DFT results

We ran LDA on CGeSi2 (P3m1, trigonal) and found that its D(E) averaged from about 0.4 eV below to about 0.4 eV above E_F is 0.182 states/eV per atom.

When Ag5Cu (Pmmm, orthorhombic) is calculated with MACE-MPA-0 (machine-learned potential), the minimum optical phonon frequency ω_min at the Γ point (imaginary modes negative) is 43.18 cm-1.

When Cd3Hg3S2Se2Te2 (Cm, monoclinic) is calculated with Stillinger-Weber (force field), the average volume per atom is 29 A^3/atom.

We ran r2SCAN on GeMgO6Te (P312, trigonal) and found that its static dielectric constant is 10.